Simulation summary

m-HfO2, Sn replacing Hf adjacent to Nb replacing Hf (Sn_{Hf}–Nb_{Hf}), charge -2, spin 1/2, about C1 symmetry, nucleus: Hf with 7 O at 2.05 to 2.23 Å, 3.39 Å from the atom with the most spin by r2SCAN on HSE06 geometries (remark: hardly checked against measurements for such a metal; the isotropic part lacks core polarization) => isotropic ¹⁷⁷Hf hyperfine coupling a 15.5 MHz, axial ¹⁷⁷Hf hyperfine coupling b (A∥ = a + 2b) 0.23 MHz
hafnon (HfSiO4), N replacing O adjacent to B replacing Si (N_{O}–B_{Si}), charge +3, spin 1/2, about C1 symmetry, nucleus: Hf with 8 O at 2.06 to 2.59 Å, 3.37 Å from the atom with the most spin by HSE06 (remark: the isotropic part lacks core polarization) => isotropic ¹⁷⁷Hf hyperfine coupling a 11.8 MHz, axial ¹⁷⁷Hf hyperfine coupling b (A∥ = a + 2b) 1.69 MHz
ordered Hf0.5Zr0.5O2 (Pc), Ga replacing Hf adjacent to F replacing O (Ga_{Hf}–F_{O}), polar orthorhombic phase, Hf and Zr in alternate (001) planes, charge +1, spin 1/2, on the O site with 2 Hf and 1 Zr at a mean 2.11 Å, about C1 symmetry, nucleus: Hf with 7 O at 2.01 to 2.40 Å, 2.4 Å from the atom with the most spin by DD-PBE0 on HSE06 geometries (remark: a lower, rearranged state exists; the isotropic part lacks core polarization) => isotropic ¹⁷⁷Hf hyperfine coupling a -10.1 MHz, axial ¹⁷⁷Hf hyperfine coupling b (A∥ = a + 2b) -0.65 MHz